formula	space group	case	functional	remark	energy of formation [eV]
tetragonal Cs2IrClBr5	I4mm	V_{Br}[0] center (site 1 of 2), 36-site supercell, all Δμ = 0 relative to the elemental phases	PBEsol	-	1.48
trigonal InAl5P4Sb2	P3m1	V_{Al}[0] center (site 1 of 5), 48-site supercell, all Δμ = 0 relative to the elemental phases	r2SCAN-L	doubtful: it includes the strain energy of another functional's geometry	3.45
Ca3PtZn8	R-3m	neutral Ca vacancy (20-fold site), 48-atom cell, from the pure elements	PET-OMAD-S (machine-learned potential)	-	2.26
orthorhombic BrCl	Cmcm	H_{i}[0] center, supercell size: 32 atoms, chemical potential limit: Br-rich	SOGGA11	doubtful: it includes the strain energy of another functional's geometry	1.90
hexagonal Y-Pt compound Y7Pt3	P63mc	V_{Y}[0] center (site 3 of 3), supercell size: 40 atoms, chemical potential limit: Pt-rich	PET-OMAD-S (machine-learned potential)	-	0.64
tetragonal Mg-Cu-In compound MgCuIn4	I4/mcm	Cu_{In}[0] center, 24-site supercell, all Δμ = 0 relative to the elemental phases	PBEsol	-	0.61
ScCoNiGa	F-43m	neutral Sc-on-Co antisite, 32-atom cell, from the pure elements	HSE06	doubtful: it includes the strain energy of another functional's geometry	1.31
HfPt3S3Se5	Cm	neutral S vacancy (site 3 of 3), 24-atom cell, from the pure elements	r2SCAN+D3(BJ)	-	2.13
Hf2TiS4Se2	-	Se_{S}[0] center (next to 2 Hf and 1 Ti) in a sheet, 27-site supercell, all Δμ = 0 relative to the elemental phases	r2SCAN	-	0.40
tetragonal Ag-Zn compound AgZn4	I4/mmm	V_{Ag}[0] center, supercell size: 25 atoms, chemical potential limit: Ag-rich	HSE06	doubtful: it includes the strain energy of another functional's geometry	0.35
Al5AsSb4	I-4	neutral Al vacancy (next to 4 Sb), 40-atom cell, from the pure elements	r2SCAN	doubtful	3.14
monoclinic Nb-W-Mo compound NbW5Mo2	C2/m	V_{W}[0] center (next to 2 Nb and 6 W), 24-site supercell, all Δμ = 0 relative to the elemental phases	PET-OMat-S (machine-learned potential)	-	3.75
trigonal Ba3RuFe2O9 (barium ruthenium iron oxide)	P-3m1	V_{O}[0] center (next to 1 Fe and 1 Ru), 30-site supercell, all Δμ = 0 relative to the elemental phases	r2SCAN+rVV10	-	2.96
orthorhombic ordered Sn0.125Ge0.125Si0.75	Amm2	Ge_{Si}[0] center (next to 2 Ge and 2 Si), 64-site supercell, all Δμ = 0 relative to the elemental phases	HSE06	doubtful: it includes the strain energy of another functional's geometry	-0.09
triclinic In3AlAs2Sb2	P1	V_{Al}[0] center, 32-site supercell, all Δμ = 0 relative to the elemental phases	r2SCAN+SOC	doubtful: it includes the strain energy of another functional's geometry	3.28
Ru2Ni3CuAl6	P4mm	neutral Ru vacancy (site 1 of 2), 48-atom cell, from the pure elements	AM05	doubtful: it includes the strain energy of another functional's geometry	1.50
tetragonal SnGeSi4	I-4m2	Ge_{Si}[0] center (next to 2 Ge and 2 Si), 30-site supercell, all Δμ = 0 relative to the elemental phases	r2SCAN+SOC	-	-0.02
Mg4Zn3	R-3	neutral Zn vacancy, 28-atom cell, Zn-rich	r2SCAN	-	0.41
Sr2NiCu3Si2	P3m1	neutral Si-on-Cu antisite (site 2 of 3), 32-atom cell, from the pure elements	PET-MAD-S 1.6 (machine-learned potential)	-	-0.60
trigonal GaAl5P2As4	P3m1	V_{Al}[0] center (site 4 of 5), 48-site supercell, all Δμ = 0 relative to the elemental phases	HSE06	doubtful: it includes the strain energy of another functional's geometry	5.39
tetragonal Sr-Pd-Bi compound SrPd4Bi2	I4/mcm	H_{i}[0] center, 28-site supercell, all Δμ = 0 relative to the elemental phases	HSE06	doubtful: it includes the strain energy of another functional's geometry	0.45
Zr4NbN5	R-3m	neutral N vacancy (site 3 of 3), 30-atom cell, from the pure elements	PBEsol	-	3.42
tetragonal Y2Ni4CuAs3 (yttrium nickel copper arsenide)	P-4m2	Ni_{As}[0] center (5-fold site), 30-site supercell, all Δμ = 0 relative to the elemental phases	optB88-vdW	doubtful: it includes the strain energy of another functional's geometry	2.18
MoPd2Ge3	Pmc21	neutral Mo-on-Ge antisite (next to 2 Ge, 1 Mo and 5 Pd), 24-atom cell, from the pure elements	r2SCAN+SOC	doubtful: it includes the strain energy of another functional's geometry	2.68
tetragonal Ca-Pd-Au compound Ca5Pd4Au	P4/mmm	Ca_{Pd}[0] center (next to 8 Ca and 6 Pd), 40-site supercell, all Δμ = 0 relative to the elemental phases	PET-OMAD-S (machine-learned potential)	-	1.87
In7P2As2Sb3	I-4m2	neutral As interstitial, 28-atom cell, from the pure elements	TM	doubtful: it includes the strain energy of another functional's geometry	1.73
trigonal SrHfV2O8 (strontium hafnium vanadium oxide)	P-3m1	neutral vanadium interstitial, 36-site supercell, all Δμ = 0 relative to the elemental phases	r2SCAN	-	1.06
ScZr7	Immm	neutral O interstitial, 24-atom cell, Zr-rich	HSE06	doubtful: it includes the strain energy of another functional's geometry	-5.73
tetragonal CdHg2ZnTe4 (cadmium mercury zinc telluride)	P-42m	Hg_{Cd}[0] center, 32-site supercell, all Δμ = 0 relative to the elemental phases	MACE-MPA-0 (machine-learned potential)	-	0.60
tetragonal Mn4Fe2GeSi	P-4m2	Ge_{Mn}[0] center (site 1 of 3), 32-site supercell, all Δμ = 0 relative to the elemental phases	r2SCAN	doubtful: the cell may not be fully relaxed	0.22
cubic Y3Fe4Si4 (yttrium iron silicide)	I-43m	Xe_{i}[0] center, 33-site supercell, all Δμ = 0 relative to the elemental phases	HSE06	doubtful: it includes the strain energy of another functional's geometry	9.20
rhombohedral Ca5Y3S8 (calcium yttrium sulfide)	R-3m	V_{Y}[0] center, 32-site supercell, all Δμ = 0 relative to the elemental phases	HSE06	doubtful: it includes the strain energy of another functional's geometry	1.57